- Al2NP (space group R3m): PBEsol cell length a 3.452 Å, cell length c 17.41 Å
- ZrWN2 (space group P3), neutral tungsten vacancy defect (site 3 of 3), 36-atom supercell, elemental reference states: PBEsol energy of formation 3.59 eV